Ag2HgSiSe4 (I-42m), (100) surface, 5.8 Å film / DFT-HSE06 / E_vac − E_VBM 6.2 eV
PbCs2F2Cl2 (100) (I4/mmm, tetragonal), 9.7 Å thick layer / DFT-HSE06 / E_vac − E_VBM 6.0 eV
Ba2ThAg2Se5 (C2/m), (010) surface, 6.5 Å film / HISS / E_vac − E_VBM 5.0 eV
GaHgTeI (P3m1, trigonal), freestanding sheet, number of layers: 1 / r²SCAN+rVV10 (remark: doubtful) / E_vac − E_VBM 5.7 eV
CaFAt, Lu substitutional on Ca in a sheet, sublattice concentration 1/8 / HISS (remark: doubtful) / E_vac − E_VBM 2.8 eV
AlInPSb (010) (Cc, monoclinic), 17.0 Å thick layer / SCAN / E_vac − E_VBM 5.1 eV
Zn2HgMg2Te5 (100) (Imm2, orthorhombic), 6.7 Å thick layer / SOGGA / E_vac − E_VBM 5.3 eV
CuLaO3 (100) (P2_1/c, monoclinic), 12.8 Å thick layer / DFT-PBEsol / E_vac − E_VBM 4.4 eV